We ran r2SCAN+rVV10 with HSE06 band edges on P-3m1 ZrSe2(0001) on Pna21 CdP2(010) and found that its band offset VBM(film) − VBM(substrate) is -0.43 eV and its band offset CBM(film) − CBM(substrate) is -1.70 eV.
When the tetragonal hafnium oxide (001)/potassium hydride (100) heterojunction is calculated with r2SCAN+rVV10 with HSE06 band edges, the band offset VBM(film) − VBM(substrate) is -1.22 eV and the band offset CBM(film) − CBM(substrate) is 0.58 eV.
When the hafnium triselenide (101)/aluminum arsenide (100) heterojunction is calculated with r2SCAN+rVV10 with HSE06 band edges, the band offset VBM(film) − VBM(substrate) is 0.58 eV and the band offset CBM(film) − CBM(substrate) is -0.58 eV.
When the cadmium telluride (110)/Ag$_{2}$BaGeS$_{4}$ (001) heterojunction is calculated with r2SCAN+rVV10 with HSE06 band edges, the band offset VBM(film) − VBM(substrate) is 0.01 eV and the band offset CBM(film) − CBM(substrate) is -0.33 eV.
When the germanium (110)/antimony selenide (100) heterojunction is calculated with r2SCAN+rVV10 with HSE06 band edges, the band offset VBM(film) − VBM(substrate) is 1.11 eV and the band offset CBM(film) − CBM(substrate) is 0.44 eV.
We ran r2SCAN+rVV10 with HSE06 band edges on the scandium(III) selenide (001)/cubic lanthanum oxide (110) heterojunction and found that its band offset VBM(film) − VBM(substrate) is 1.53 eV and its band offset CBM(film) − CBM(substrate) is -2.13 eV.
We ran r2SCAN+rVV10 with HSE06 band edges on the tetragonal zirconia (101)/Ba$_{2}$ZnAs$_{2}$ (010) heterojunction and found that its band offset VBM(film) − VBM(substrate) is -3.74 eV and its band offset CBM(film) − CBM(substrate) is 0.84 eV.
We ran hybrid DFT (HSE06) on the copper(I) bromide (110)/copper gallium diselenide (110) heterojunction (remark: not checked against measurements) and found that its band offset VBM(film) − VBM(substrate) is -0.15 eV and its band offset CBM(film) − CBM(substrate) is 0.66 eV.
We ran r2SCAN+rVV10 on the zinc selenide (100)/InGaAs$_{2}$ (001) [zincblende (100)] heterojunction, coincidence cell 3 (remark: not checked against measurements) and found that its band offset VBM(film) − VBM(substrate) is -0.46 eV and its band offset CBM(film) − CBM(substrate) is 1.08 eV.
We ran r2SCAN+rVV10 with HSE06 band edges on the Sr$_{3}$P$_{2}$O$_{8}$ (01$\bar{1}$2)/indium arsenide (110) heterojunction and found that its band offset VBM(film) − VBM(substrate) is -2.79 eV and its band offset CBM(film) − CBM(substrate) is 4.45 eV.
When the InGaAs$_{2}$ (001) [zincblende (100)]/calcium hydride chloride (001) heterojunction is calculated with r2SCAN+rVV10 with HSE06 band edges, the band offset VBM(film) − VBM(substrate) is 2.28 eV and the band offset CBM(film) − CBM(substrate) is -2.08 eV.
We ran r2SCAN+rVV10 with HSE06 band edges on the lead selenide (110)/strontium metaniobate (010) heterojunction and found that its band offset VBM(film) − VBM(substrate) is 3.49 eV.